Compound  Space group  Functional  Result
Mn4As6S3  R3m  r2SCAN  fractional change in magnetic moment per fractional change in volume 0.84; incompressibility K 49.6 GPa
FePd5As  P4/mmm  r2SCAN  fractional change in magnetic moment per fractional change in volume 0.14; incompressibility K 172 GPa
LuB2C2  P4/mbm  r2SCAN  DOS at the Fermi level 0.15 per eV per atom
Tl3U2NpSe6  C2/m  r2SCAN+rVV10 shifted to the HSE06 gap  refractive index n (λ → ∞) 3.21; ε_inf 10.3; real refractive index (589 nm) 2.66; long-wavelength birefringence 0.697; optical birefringence at 589 nm 0.533; optical absorption edge at 1 μm⁻¹ (direct transitions only) 1.14 eV
Cs2Li2ZnF6  R-3m  HSE06  theoretical smallest direct band-gap energy Eg,dir 7.84 eV; theoretical fundamental gap including spin–orbit effects 7.83 eV
BaLa5Cr5TiO18  P3  HSE06  largest unsigned sphere-projected magnetic moment among chromium sites 2.42 μ_B
inverse spinel nickel cobaltite  Imma  r2SCAN+U  Ni-site Vzz 6.35 ×10²¹ V/m²; EFG asymmetry (Ni) 0.62; Ni NQCC (absolute value) 24.9 MHz; highest zero-field quadrupole resonance frequency of the Ni nuclei 13.2 MHz
La2PdSe3  Pnma  r2SCAN+SOC  SOC-induced valence-band spin splitting 0.00 meV; VB spin-splitting coefficient α 0.00 eV Å; CB spin splitting 0.00 meV; conduction band spin splitting parameter αc 0.00 eV Å